First-principles data

According to LAK with a full core hole on r²SCAN geometries, an O atom (neighbours Ga at 1.90 Å (which has 4 O), Zn at 2.04 Å (4 O), Zn at 2.19 Å (4 O), In at 2.21 Å (5 O); 2.19 Å from the defect) at an O vacancy (charge 0; the missing O was bonded to 3 In and 1 Zn; nearest metals In at 2.2 Å, In at 2.3 Å, Zn at 2.4 Å, Zn at 3.2 Å and Zn at 3.2 Å) in amorphous In-Ga-Zn oxide (In:Ga:Zn = 2:1:3) (remark: such values missed their lab check; a learned potential made the glass; it may ionize in a larger cell; includes a lasting rearrangement of the glass) has a change in oxygen K-edge X-ray absorption onset energy from that of the same atom without the defect of 0.06 eV and an O K-edge absorption centroid shift relative to the same atom without the defect of -0.32 eV.
At the r²SCAN with half a core hole level, an O atom (neighbours Zn at 1.94 Å (which has 3 O), Zn at 1.97 Å (4 O), Zn at 1.99 Å (3 O), Zn at 2.03 Å (4 O); 2.61 Å from the defect) at an O vacancy (charge 0; the missing O was bonded to 2 In and 2 Zn; nearest metals In at 1.7 Å, Zn at 1.7 Å, In at 2.4 Å, Zn at 2.7 Å and Zn at 3.1 Å) in amorphous oxide with a metal composition of In:Ga:Zn = 5:1:6 (remark: such values missed their lab check; a learned potential made the glass) shows a change in oxygen K-edge X-ray absorption onset energy from that of the same atom without the defect of -0.44 eV and an O K-edge absorption centroid shift relative to the same atom without the defect of -0.24 eV.
At the r²SCAN with half a core hole level, an O atom (of a hydroxyl; neighbours Zn at 1.96 Å (which has 4 O), In at 2.30 Å (6 O), In at 2.30 Å (5 O); H at 0.975 Å; 0.98 Å from the defect) at interstitial H (charge +1; as a hydroxyl; nearest metals In at 2.6 Å, Zn at 2.6 Å, In at 2.7 Å, In at 2.7 Å and In at 3.0 Å) in a-InZnO (In:Zn = 2:1) (remark: such values missed their lab check; a learned potential made the glass; includes a lasting rearrangement of the glass) shows a change in oxygen K-edge X-ray absorption onset energy from that of the same atom without the defect of 2.04 eV and an O K-edge absorption centroid shift relative to the same atom without the defect of 1.73 eV.
According to r²SCAN with half a core hole, an O atom (neighbours Ga at 1.92 Å (which has 4 O), In at 2.15 Å (5 O), Ga at 2.18 Å (5 O), In at 2.19 Å (5 O); 2.5 Å from the defect) at an O vacancy (charge +2; the missing O was bonded to 1 In and 2 Ga; nearest metals In at 2.2 Å, Ga at 2.7 Å, Ga at 2.8 Å, In at 3.3 Å and Ga at 3.5 Å) in amorphous In-Ga-Zn oxide (In:Ga:Zn = 1:4:1) (remark: such values missed their lab check; a learned potential made the glass) has a change in oxygen K-edge X-ray absorption onset energy from that of the same atom without the defect of -0.70 eV and an O K-edge absorption centroid shift relative to the same atom without the defect of -0.19 eV.
According to r²SCAN with a full core hole, an O atom (of a hydroxyl; neighbours Ga at 1.89 Å (which has 5 O), Ga at 1.90 Å (5 O); H at 1.004 Å; 1.0 Å from the defect) at interstitial H (charge +1; as a hydroxyl; nearest metals Zn at 2.4 Å, Ga at 2.6 Å, Ga at 2.6 Å, Zn at 2.8 Å and Zn at 2.8 Å) in a-GaZnO (Ga:Zn = 5:1) (remark: such values missed their lab check; a learned potential made the glass) has a change in oxygen K-edge X-ray absorption onset energy from that of the same atom without the defect of 1.71 eV and an O K-edge absorption centroid shift relative to the same atom without the defect of 1.15 eV.
According to LAK with a full core hole on r²SCAN geometries, an O atom (neighbours Zn at 1.95 Å (which has 4 O), Ga at 1.96 Å (3 O), Zn at 1.98 Å (4 O), In at 2.21 Å (5 O); 3.21 Å from the defect) at an O vacancy (charge 0; the missing O was bonded to 1 Ga and 2 Zn; nearest metals Zn at 1.3 Å, Ga at 1.6 Å, Ga at 2.8 Å, Zn at 2.9 Å and Zn at 3.4 Å) in amorphous oxide with a metal composition of In:Ga:Zn = 1:3:6 (remark: such values missed their lab check; a learned potential made the glass) has a change in oxygen K-edge X-ray absorption onset energy from that of the same atom without the defect of 0.15 eV and an O K-edge absorption centroid shift relative to the same atom without the defect of -0.09 eV.
At the r²SCAN with half a core hole level, an O atom (of a hydroxyl; neighbours Zn at 2.05 Å (which has 5 O), Zn at 2.08 Å (5 O), In at 2.34 Å (5 O); H at 0.973 Å; 0.97 Å from the defect) at interstitial H (charge +1; as a hydroxyl; nearest metals Zn at 2.5 Å, Zn at 2.6 Å, In at 2.7 Å, Zn at 2.9 Å and Zn at 3.0 Å) in InGaZnO4 quenched into the amorphous state at 3 K ps⁻¹ (remark: such values missed their lab check; a learned potential made the glass) shows a change in oxygen K-edge X-ray absorption onset energy from that of the same atom without the defect of 1.97 eV and an O K-edge absorption centroid shift relative to the same atom without the defect of 1.12 eV.
At the r²SCAN with a full core hole level, an O atom (neighbours Ga at 1.82 Å (which has 4 O), Zn at 2.01 Å (4 O), In at 2.28 Å (5 O), In at 2.46 Å (6 O); 3.28 Å from the defect) at an O vacancy (charge +2; the missing O was bonded to 3 In; nearest metals In at 2.3 Å, In at 2.4 Å, In at 2.5 Å, Zn at 3.2 Å and In at 3.4 Å) in amorphous oxide with a metal composition of In:Ga:Zn = 2:1:2 (remark: such values missed their lab check; a learned potential made the glass; includes a lasting rearrangement of the glass) shows a change in oxygen K-edge X-ray absorption onset energy from that of the same atom without the defect of -0.03 eV and an O K-edge absorption centroid shift relative to the same atom without the defect of -0.32 eV.